Computed values

Within HSE06 on r2SCAN+rVV10 geometries, tetragonal (P42/nmc) ZrO2 with Mg on 6.25% of the cation sites and compensating vacancies on 3.12% of the O sites (clamped to the polar phase's (111) plane at -2% biaxial strain, in its own lowest orientation, one quasi-random Zr30Mg2O62 cell) (remark: the same calculation in r2SCAN+rVV10 missed its lab check) is found to have an energy relative to the antipolar Pbca film of -4.3 meV per formula unit.